First-principles data

When CdRb2F6 (No. 225) is calculated with rSCAN (remark: doubtful: a missing or small moment may come from starting with too little spin, or none), the mean density of states in a window of roughly ±0.2 eV centred on EF is 0.979 states/eV per atom.

We ran DFT (r2SCAN) on ordered Hf0.5Zr0.5RuSb (No. 115) (ε_[110] = -1.2%, uniaxial) and found that its mean density of states in a window of roughly ±0.2 eV centred on EF is 1.239 states/eV per atom, its E_strain is 1.445 meV atom⁻¹ and its axial stress under uniaxial loading (tensile positive) is -1.966 GPa.

We ran HSE03 on AlB2-type ScB2 and found that its mean density of states in a window of roughly ±0.2 eV centred on EF is 0.245 states/eV per atom and its ⟨vF⟩ is 6.881 10⁵ m/s.

When Al2Cd (No. 225) is calculated with DFT-PBEsol, the mean density of states in a window of roughly ±0.2 eV centred on EF is 0.324 states/eV per atom, the ⟨vF⟩ is 10.69 10⁵ m/s, the G_VRH is 7.72 GPa, the modulus of elasticity (Hill average) is 22.23 GPa, the single-crystal elastic constant C11 is 65.28 GPa and the single-crystal elastic constant C12 is 60.48 GPa.

When In2Pd (No. 140) is calculated with LDA (VWN) (remark: doubtful), the mean density of states in a window of roughly ±0.2 eV centred on EF is 0.374 states/eV per atom.

We ran rSCAN on Ti2WZr (No. 225) and found that its mean density of states in a window of roughly ±0.2 eV centred on EF is 1.789 states/eV per atom and its ⟨vF⟩ is 3.444 10⁵ m/s.

We ran hybrid DFT (HSE06) on TaZr3CN3 (P4mm) and found that its mean density of states in a window of roughly ±0.2 eV centred on EF is 0.267 states/eV per atom.

We ran optB88-vdW on Co2Pt2Al (C2/m) and found that its mean density of states in a window of roughly ±0.2 eV centred on EF is 0.950 states/eV per atom, its DOS spin polarization near EF is -49.83 % and its largest single-site spin moment (m_max) is 1.427 Bohr magnetons.

We ran AM05 on Hf2Ge (No. 140) (applied [001]–[110] shear of +1.5%) and found that its mean density of states in a window of roughly ±0.2 eV centred on EF is 0.386 states/eV per atom.

We ran r2SCAN+SOC on TaV2C2 (R-3m) and found that its mean density of states in a window of roughly ±0.2 eV centred on EF is 0.501 states/eV per atom.

We ran DFT-PBEsol on KCoTe2 (R3m) (on the lattice of KCoSe2) and found that its mean density of states in a window of roughly ±0.2 eV centred on EF is 0.399 states/eV per atom and its ⟨vF⟩ is 2.383 10⁵ m/s.

We ran r2SCAN+SOC on PbPd2Mn (No. 225) (+2.4% (001) biaxial strain, out-of-plane dimension fixed) and found that its mean density of states in a window of roughly ±0.2 eV centred on EF is 0.454 states/eV per atom, its largest single-site spin moment (m_max) is 4.292 Bohr magnetons and its largest single-atom μ_orb (magnitude) is 0.008 Bohr magnetons.

When RhTi2 (No. 139) is calculated with mBEEF, the mean density of states in a window of roughly ±0.2 eV centred on EF is 0.426 states/eV per atom and the ⟨vF⟩ is 4.306 10⁵ m/s.

When LaNiCu2 (R3m) is calculated with HSEsol, the mean density of states in a window of roughly ±0.2 eV centred on EF is 0.380 states/eV per atom and the ⟨vF⟩ is 5.008 10⁵ m/s.

When Zn3AuZr4 (No. 123) is calculated with r2SCAN+SOC, the mean density of states in a window of roughly ±0.2 eV centred on EF is 0.628 states/eV per atom.

When YN2 (No. 15) is calculated with DFT (r2SCAN), the mean density of states in a window of roughly ±0.2 eV centred on EF is 0.481 states/eV per atom, the ħω_p (directional average) is 4.554 eV and the direction-averaged ρλ is 11.63 10⁻¹⁶ Ω m².

We ran DFT-PBEsol on IrPt4 (I4/m) (+2% uniaxial strain along [110], other dimensions held) and found that its mean density of states in a window of roughly ±0.2 eV centred on EF is 1.575 states/eV per atom, its E_strain is 7.598 meV atom⁻¹ and its axial stress under uniaxial loading (tensile positive) is 7.749 GPa.

We ran LAK on AlMoC (No. 129) and found that its mean density of states in a window of roughly ±0.2 eV centred on EF is 0.454 states/eV per atom.

When ZrWS2Te2 (P3m1) is calculated with r2SCAN+rVV10+SOC, the mean density of states in a window of roughly ±0.2 eV centred on EF is 0.317 states/eV per atom.

We ran optB88-vdW on SnZrHfC (No. 187) and found that its mean density of states in a window of roughly ±0.2 eV centred on EF is 0.397 states/eV per atom.

We ran AM05 on AgCaSiGe2 (No. 107) and found that its mean density of states in a window of roughly ±0.2 eV centred on EF is 0.248 states/eV per atom.

When Ge2Sc2Se5 (No. 160) is calculated with TASK, the mean density of states in a window of roughly ±0.2 eV centred on EF is 0.166 states/eV per atom.

When SnMoW (No. 139) (+1% (001) biaxial strain, out-of-plane dimension fixed) is calculated with rev-vdW-DF2, the mean density of states in a window of roughly ±0.2 eV centred on EF is 0.360 states/eV per atom.

When B2 CoHf (Pm-3m) (on the lattice of CoIn) is calculated with DFT (r2SCAN), the mean density of states in a window of roughly ±0.2 eV centred on EF is 0.409 states/eV per atom, the ⟨vF⟩ is 5.919 10⁵ m/s, the DOS spin polarization near EF is 62.88 % and the largest single-site spin moment (m_max) is 1.341 Bohr magnetons.

We ran HISS on AuFe4Sc (No. 216) and found that its mean density of states in a window of roughly ±0.2 eV centred on EF is 0.376 states/eV per atom, its DOS spin polarization near EF is -14.71 % and its largest single-site spin moment (m_max) is 3.045 Bohr magnetons.

When TaW2B2 (No. 127) is calculated with DFT (LDA), the mean density of states in a window of roughly ±0.2 eV centred on EF is 0.483 states/eV per atom.

We ran DFT (LDA) on Pt3TeS2Se3 (No. 8) (ε_[010] = -1%, uniaxial) and found that its mean density of states in a window of roughly ±0.2 eV centred on EF is 0.173 states/eV per atom.

When CuTe2 (No. 58) is calculated with AM05, the mean density of states in a window of roughly ±0.2 eV centred on EF is 0.563 states/eV per atom.

When SrSi2 (No. 129) is calculated with DFT-PBEsol, the mean density of states in a window of roughly ±0.2 eV centred on EF is 0.602 states/eV per atom, the ħω_p (directional average) is 5.130 eV, the ħω_p,ab is 5.886 eV, the Drude ħω_p (c-axis component) is 3.109 eV, the direction-averaged ρλ is 12.78 10⁻¹⁶ Ω m² and the ρ0λ within the basal plane is 10.65 10⁻¹⁶ Ω m².

When RhAu (No. 187) (lattice fixed to that of IrRh) is calculated with hybrid DFT (HSE06), the mean density of states in a window of roughly ±0.2 eV centred on EF is 0.676 states/eV per atom, the DOS spin polarization near EF is -67.33 % and the largest single-site spin moment (m_max) is 1.210 Bohr magnetons.

When V2Hf3CN4 (No. 156) is calculated with DFT-PBEsol, the mean density of states in a window of roughly ±0.2 eV centred on EF is 0.649 states/eV per atom, the DOS spin polarization near EF is -9.49 % and the largest single-site spin moment (m_max) is 0.229 Bohr magnetons.

We ran HSE03 on NiCu (P-6m2) (on the lattice of PdCu) and found that its mean density of states in a window of roughly ±0.2 eV centred on EF is 0.462 states/eV per atom, its DOS spin polarization near EF is -47.22 % and its largest single-site spin moment (m_max) is 0.793 Bohr magnetons.